Computed values

| crystal | space group | theory | remark | result | measured |
|---|---|---|---|---|---|
| K2Hg3Ge2Te8 | C2, no. 5 | r2SCAN+rVV10 | - | E_form -0.38 eV per atom | - |
| BaP4Te2 | Pnma | r2SCAN+rVV10 | - | ratio of bulk to shear moduli (K/G) 1.67; speed of sound (longitudinal) 3.76 km/s; shear wave velocity 2.17 km/s; average sound velocity 2.41 km/s; Debye temp. 238 K; minimum lattice thermal conductivity 0.50 W/(m K) | - |
| Sr3Au4Ge4 | Immm, no. 71 | r²SCAN | - | mean net atomic charge of Sr from Bader analysis 1.44 e; mean net atomic charge of Au from Bader analysis -0.87 e; mean net atomic charge of Ge from Bader analysis -0.21 e | - |
| alpha-MgAgSb | - | r²SCAN | - | ΔE_hull 23 meV atom⁻¹; cohesive energy 2.64 eV per atom; density 6.27 g cm⁻³; formation energy per atom including spin-orbit coupling -0.264 eV per atom | - |
| RbUO2(AsO4) | C2/c | HSE | - | theoretical bandgap energy 4.49 eV | - |
| K2TlUCl6 | C2/m | r2SCAN+U | - | E_VBM − E_VBM(opposite spin) 2.59 eV; spin splitting between the conduction band edges 0.20 eV | - |
| CuGa3 | P4/mmm, no. 123 | r²SCAN | - | real part of the dielectric constant at a wavelength of 633 nm -47; imaginary part of the dielectric constant at a wavelength of 633 nm 28 | - |
| K2Cu2SeS | Amm2 | r2SCAN+rVV10 | - | principal component of the electric field gradient at the copper site -8.77 ×10²¹ V/m²; asymmetry parameter η of the Cu EFG tensor 0.07; size of the Cu NMR quadrupolar coupling CQ 46.6 MHz; highest NQR transition frequency for Cu 23.3 MHz; principal component of the electric field gradient at the selenium site -12.5 ×10²¹ V/m²; asymmetry parameter η of the Se EFG tensor 0.90 | - |
| HgPdRh2O6 | Cmmm, no. 65 | r²SCAN | - | color coordinate L* 66; color coordinate a* -2; b* (CIELAB color) -3; chroma C* 3 | - |
| Ti6CuGa | P4/mmm, no. 123 | r²SCAN | - | theoretical bandgap energy 0.00 eV | - |
| Ag3Au | Pmmn, no. 59 | r²SCAN | - | real part of the dielectric constant at a wavelength of 633 nm -16; imaginary part of the dielectric constant at a wavelength of 633 nm 3.4 | - |
| Sm3Ni6Ga2 | Im-3m, no. 229 | r²SCAN | - | color coordinate L* 85; color coordinate a* -2; b* (CIELAB color) 14; chroma C* 14 | - |
| Sr4CrTa3O12 | Im-3m | r2SCAN+U | - | volume-normalised absorption cross-section of a small spherical particle in water over 400–700 nm 2.4 μm²/μm³; volume-normalised absorption cross-section of a small spherical particle in water over 700–1350 nm 27 μm²/μm³ | - |
| Ca2YPtO6 | P21/c, no. 14 | r²SCAN | - | N(EF) with SOC 0.61 per eV per atom; binding energy per atom relative to free atoms (SOC included) 5.55 eV per atom | - |
| Cs3Sn2Br7 | I4/mmm, no. 139 | r2SCAN+rVV10 | - | mean net atomic charge of Cs from Bader analysis 0.87 e; mean net atomic charge of Sn from Bader analysis 1.17 e; mean net atomic charge of Br from Bader analysis -0.71 e | - |
| Ba2CaAg6 | P6/mmm, no. 191 | r²SCAN | - | interband part of Im ε(ω) at a photon energy of 0.5 eV 49; interband part of Im ε(ω) at a photon energy of 0.75 eV 29; interband part of Im ε(ω) at a photon energy of 1 eV 16; interband part of Im ε(ω) at a photon energy of 1.25 eV 19; interband part of Im ε(ω) at a photon energy of 1.5 eV 19; interband part of Im ε(ω) at a photon energy of 2 eV 12 | - |
| Ti2FeNiPt2Ga2 | P-4m2 | r²SCAN | - | Fe-site μ_spin magnitude (incl. SOC) 2.30 μ_B | - |
| Ag3Cl2F | I4/mmm | r²SCAN | - | mean net atomic charge of Ag from Bader analysis 0.66 e; mean net atomic charge of Cl from Bader analysis -0.59 e; mean net atomic charge of F from Bader analysis -0.78 e | - |
| ZnFeVO4 | C2/m, no. 12 | r2SCAN+U | - | V/N 10.7 Å³ per atom | - |
| TlCr(SO4)2 | P-3, no. 147 | r2SCAN+U | - | electron band mass 27.00 m₀ | - |
| Bi2CdS4 | C2/m, no. 12 | r2SCAN+rVV10 | - | K0 42 GPa | - |
| CuInTeS | I212121 | r2SCAN+rVV10 | - | mean energy of the filled tellurium 5s states measured from the valence band edge -11.61 eV; Te 5p orbital occupancy per atom 4.5; mean energy of the filled tellurium 5p states measured from the valence band edge -3.18 eV; S 3p orbital occupancy per atom 4.7; mean energy of the filled sulfur 3p states measured from the valence band edge -4.16 eV | - |
| LaSc2Fe | P4/mmm, no. 123 | r²SCAN | - | spectral width of the indefinite-permittivity range 0.00 eV; interband ε2 averaged over 800–2500 nm 30 | - |
| RbAgBaBr4 | P21/m, no. 11 | r2SCAN+rVV10 | - | E_form -1.75 eV per atom | - |
| Sc2HfFe9 | R-3m, no. 166 | r²SCAN | metallic, and in good metals electrons carry most of the heat | ratio of bulk to shear moduli (K/G) 1.80; speed of sound (longitudinal) 5.57 km/s; shear wave velocity 3.15 km/s; average sound velocity 3.50 km/s; Debye temp. 432 K; minimum lattice thermal conductivity 1.1 W/(m K) | - |
| Hf4Ga3 | P6/mmm, no. 191 | r²SCAN | - | real part of the dielectric constant at a wavelength of 633 nm 3.5; imaginary part of the dielectric constant at a wavelength of 633 nm 23 | - |
| Rb5Nb2S4Br9 | Immm, no. 71 | r2SCAN+rVV10 | - | principal component of the electric field gradient at the niobium site 11.1 ×10²¹ V/m²; asymmetry parameter η of the Nb EFG tensor 0.23; size of the Nb NMR quadrupolar coupling CQ 85.9 MHz; highest NQR transition frequency for Nb 14.3 MHz; principal component of the electric field gradient at the sulfur site 18.5 ×10²¹ V/m²; asymmetry parameter η of the S EFG tensor 0.21 | - |
| TaPd5Cu2 | I4/mmm, no. 139 | r²SCAN | - | interband part of Im ε(ω) at a photon energy of 3 eV 20; interband part of Im ε(ω) at a photon energy of 5 eV 6.1 | - |
| Sr2CoPdN | P4/mmm, no. 123 | r²SCAN | - | plasma energy ħω_p 1.24 eV; RMS Fermi velocity 2.65 ×10⁵ m/s; electrical resistivity times electron MFP 96.7 ×10⁻¹⁶ Ω m²; lowest plasma frequency ωp 0.95 eV; largest principal value of ωp 1.68 eV; resistivity–mean free path product along the best axis 52.7 ×10⁻¹⁶ Ω m² | - |
| Y3ScSe4 | Cmmm, no. 65 | r²SCAN | - | G 37.9 GPa; Young's modulus 98.9 GPa; Poisson's ratio 0.31; density 5.65 g cm⁻³; incompressibility K 84.8 GPa; universal anisotropy index A^U 3.5 | - |
| Pt7InSb2 | I4/mmm, no. 139 | r²SCAN | - | unscreened free-electron (Drude) plasma energy 5.02 eV; minimum unscreened plasma energy over polarizations 4.73 eV; plasmonic quality factor −ε1/ε2 at 633 nm 0.38; absorptance averaged over the solar spectrum in the opaque limit 36 %; visible transmittance T_vis at a film thickness of 10 nm 21 %; spectral width of the indefinite-permittivity range 0.00 eV | - |
| Y2Fe14B | P42/mnm, no. 136 | r²SCAN | - | magnetic moment 1.95 μB per atom | saturation moment per atom 1.79 μB (tetragonal R2Fe14B, 77 K) |